Calculated properties

At the r2SCAN+rVV10 level, a free-standing (112) film of 8 cation layers cut from tetragonal (P42/nmc) Hf0.5Zr0.5O2 (indexed on a 3.6 × 3.6 × 5.2 Å cell, Hf and Zr in alternate planes, with 1 HCl taken up on each face per 37 Å² cell) (remark: not checked against measurements; it may have no barrier to the lower form; sensitive to the arrangement of H; only metastable) shows an ECN of cation layer 1 from the higher-vacuum-level face of 5.6, an ECN of cation layer 2 from the higher-vacuum-level face of 6.0, an ECN of cation layer 3 from the higher-vacuum-level face of 6.8, an ECN of cation layer 4 from the higher-vacuum-level face of 6.5, an ECN of cation layer 5 from the higher-vacuum-level face of 6.5 and an ECN of cation layer 6 from the higher-vacuum-level face of 7.1.